DFT results

At the r²SCAN on HSE06 geometries level, a defect pair of a missing O atom and a C dopant on an O site in ferroelectric orthorhombic HfO2 (charge -1, spin 1/2, on the O site with 3 Hf at a mean 2.10 Å and the O site with 4 Hf at a mean 2.18 Å, about C1 symmetry, nucleus: Hf with 6 O at 2.09 to 2.29 Å and 1 C at 2.13 Å, 6.33 Å from the atom with the most spin) (remark: this charge is never the stable one; the electron may be partly the host's own) shows a Voronoi atomic spin population ρ of 0.021 electrons.
According to r²SCAN-D4/SMD//B3LYP-D4, the Si-O bond-breaking reaction of the SiON model cluster Si(NHSiH3)(OSiH3)(OH)-OSiH3 by acid hydrolysis with H3O⁺ as the aqueous etchant (3 further explicit waters, etchant at 1 mol/L, associative path) (remark: this method missed its lab check) has a ΔG‡ at 25 °C (maximum rise in G from the reactants or any prior minimum) of 59.8 kJ mol⁻¹ and a log10 k (Eyring, per bond, k in s⁻¹, 25 °C, 1 M etchant) of 2.3.
According to r²SCAN+rVV10, AsH3 adsorbed on Si(111) with monolayer CH3 termination of the top Si atoms (coverage 0.87 per nm², intact) has an adsorbate charge state from Bader charge analysis (net charge, electron gain negative) of 0.00 e and an adsorption-induced change in vacuum level, ΔE_vac of 0.02 eV.
According to r²SCAN-D4//ωB97X-D3(BJ), the gas-phase dissociative ionization e⁻ + IrCp(C2H4) → Ir(C2H4)⁺ + Cp + 2 e⁻ (remark: not checked against measurements) has a thermochemical threshold at 0 K of 11.38 eV.
According to DFT-HSE06, substitutional niobium on the molybdenum sublattice of an unsupported 2H-MoS2 monolayer at 4% tensile biaxial strain (remark: such sites, shapes and spins missed their lab check) has a total magnetic moment (spin only) in charge state +1 of 0.0 μ_B, a shortest Nb–S bond length, charge state +1 of 2.47 angstrom, a Bader partial charge on the Nb atom, cell charge +1 of 1.78 e, a total magnetic moment (spin only) in charge state 0 of 1 μ_B, a shortest Nb–S bond length, charge state 0 of 2.47 angstrom and a Bader partial charge on the Nb atom, cell charge 0 of 1.77 e.
At the RPBE ΔSCF on r²SCAN+rVV10 geometries level, a C atom (in C4H10NSi; bonded to 2 H, N and C; one of 2 alike) of reacted SiH3(NEt2) (split into C4H10NSi (on Ir) and 3 × H (on Ir)) on clean Ir(111) (coverage 0.98 per nm²) (remark: its lab check passed, but had no case like this; other products may be lower; the hole is probably overscreened in this small cell; a charge-transfer final state, so the main line may lie higher) shows a C 1s core-level binding energy relative to E_F (calibrated against one experimental peak) of 285.68 eV.
At the DFT-HSE06 level, interstitial Cr in zinc-blende BP (#216) shows a d_min(Cr–B), q = +2 of 2.06 angstrom, a d_min(Cr–B), q = +1 of 1.98 angstrom and a d_min(Cr–B), q = 0 of 2.00 angstrom.
At the rev-vdW-DF2 level, single Hf atom on unsupported 1H-phase TaS2 monolayer with one Ta atom removed (where it lands) shows a Hf Bader charge of 1.88 e, a Hf magnetic moment (Hirshfeld) of 0.00 μ_B, a total spin magnetic moment of 0 μ_B and a minimum Hf–S separation of 2.32 angstrom.
According to r²SCAN+rVV10, the reaction Hf(MeCp)2Me(OMe) → C14H19HfO* + H* (by C-H scission; Hf(MeCp)2Me(OMe) = methoxo(methyl)bis(methylcyclopentadienyl)hafnium) at a full inhibitor layer of acetic acid (bound by AcOH → C2H3O2* + ½ H2; 7.6 per nm²) on bare Ru(0001) (1.57 nm² cell) (remark: not checked against measurements; from a constrained structure, not a true saddle; the inhibitors move aside, over an unknown barrier) has a ΔE_TS (vs. separated reactants) of 3.78 eV, an E_TS − E_IS, with the adsorbed state as initial state (IS) of 4.38 eV and a ΔE_TS, inhibited minus uninhibited surface, each at its best site of 6.10 eV.
According to scalar-relativistic PBE0, an isolated system of one neutral molybdenum atom and one neutral indium atom (lowest electronic state found, head-on collision, by centre-of-mass energy) (remark: not checked against measurements) has a minimum approach distance at an energy of 1 eV of 2.190 angstrom, a minimum approach distance at an energy of 3 eV of 2.032 angstrom, a minimum approach distance at an energy of 10 eV of 1.774 angstrom, a minimum approach distance at an energy of 30 eV of 1.508 angstrom, a minimum approach distance at an energy of 100 eV of 1.201 angstrom and a minimum approach distance at an energy of 300 eV of 0.938 angstrom.
According to PBE0-D3(BJ)//ωB97X-D3(BJ), the vapor-phase abstraction reaction between CuI and CH3 that yields a free Cu atom and CH3I (remark: the same calculation in ωB97M-V missed its lab check on activation energies; the saddle lies below the separated products) has an enthalpy of activation at 298 K (doublet pathway, from separated reactants) of 7.1 kJ mol⁻¹.
At the DFT-PBEsol level, the band of the O-H stretch of weakly hydrogen-bonded OH bonded to Si (one mode per cell) at the reacting site after the step O-H* + SiH3(NiPr2) → O-SiH3* + HNiPr2 on hydroxylated α-cristobalite SiO2(101) (single silanols, 4.9 OH/nm²) (1.6 nm² cell) (remark: such values missed their lab check in r2SCAN+rVV10; the product may have lower forms) shows a harmonic frequency of 3588 cm^-1.